formula	space group	system	theory	remark	result	measured
Gd6Cu16Ge7	Fm-3m, no. 225	-	PBE+U	-	cell parameter a 12.39 Å	-
YAgO2	P6_3/mmc, no. 194	-	GGA-PBE	doubtful	ne − no -0.050	-
Fe2Pt3	R-3m	no spin	PW91	doubtful: it includes the strain energy of another functional's geometry	energy difference E − E(FM start) 176.0 meV per Fe atom	-
SrZn2Ge2	I4/mmm, no. 139	-	SevenNet-l3i5 (machine-learned potential)	-	V/N 21.1 Å³/atom	-
Ti4CrC5	R-3m	-1% biaxial strain in the (0001) plane	GGA-PBE	-	cell parameter a 2.993 Å; c lattice constant 37.29 Å; mass density 5.226 g/cm³; ⟨dNN⟩ 2.117 Å; minimum first-shell coordination distance d_min of Cr 2.065 Å; distance from Cr to its farthest first-shell neighbor 2.065 Å	-
BN	P-6m2	-	rev-vdW-DF2	-	bulk modulus B0 140 GPa	BN (cubic, F-43m): bulk modulus 400 GPa
SbGaSe2Te	R3m, no. 160	-	LDA	doubtful: it includes the strain energy of another functional's geometry	formation energy from the elements -0.24 eV atom⁻¹	-
SrCa3Zn2N4	Amm2	-0.75% biaxial strain in the (001) plane	r²SCAN	-	distance from Sr to its farthest first-shell neighbor 2.578 Å; lattice strain perpendicular to the (001) planes 0.319 %	-
Pb3Zr2HfO9	Pm, no. 6	-	WC	-	hole effective mass (harmonic mean over directions) 0.551 mₑ	-
Ba2LaTaO6	R-3, no. 148	-	GGA-PBE	-	formation energy from the elements -3.10 eV atom⁻¹	-
CdZnSn2O6	R3, no. 146	ε = -1.5% along [11-20], all other strain components zero	r²SCAN	-	⟨dNN⟩ 2.053 Å; minimum first-shell coordination distance d_min of Sn 2.024 Å; distance from Sn to its farthest first-shell neighbor 2.132 Å	-
ordered Ge0.75Si0.25O2	P2/m, no. 10	-	GGA-PBEsol	-	hole effective mass (harmonic mean over directions) 1.282 mₑ	-